{"formula": "amorphous SiO2 with 4.1 OH per nm²", "case": "Ga atom (in C2H5Ga; bonded to C, and to 2 O of the surface) of the adsorbed product of the step O-H* + O-GaEt2* → (O)2GaEt* + C2H6 (earlier: GaEt3 binds at O-H and loses Et as C2H6), coverage 0.69 per nm²", "xc": "PBEsol ΔSCF on r2SCAN+rVV10 geometries", "remark": "not checked against measurements; one small patch, and a learned potential made the glass; the surface is metastable, as it has a lower form; the product may have lower forms", "core-level Ga 2p3/2 binding-energy shift (relative to Ga bonded to 3 C in gaseous GaEt3) [eV]": 1.47}
{"formula": "amorphous InGaZnO4 bearing 6.9 OH groups per square nanometer", "case": "surface Ga atom (bonded to 4 O, and to N of the adsorbate; 0.8 Å below the adsorbate-free surface's top heavy atom) beside intact adsorbed Hf(NMe2)4, coverage 0.86 per nm²", "xc": "HSE06 ΔSCF on r2SCAN+rVV10 geometries", "remark": "its lab check passed, but had no case like this; one small patch, and a learned potential made the glass; the surface is metastable, as it has a lower form", "XPS chemical shift of Ga 2p3/2 from the substrate component [eV]": 0.05}
{"formula": "clean (10-10) surface of GaN", "case": "surface Ga atom (bonded to 3 N, and to O of the adsorbate; level with the adsorbate-free surface's top heavy atom) beside reacted acetic acid (split into C2H3O2 (on Ga) and H (on N)), coverage 1.01 per nm²", "xc": "HSE06 ΔSCF on r2SCAN+rVV10 geometries", "remark": "its lab check passed, but had no case like this; other products may be lower", "XPS chemical shift of Ga 2p3/2 from the substrate component [eV]": 0.33}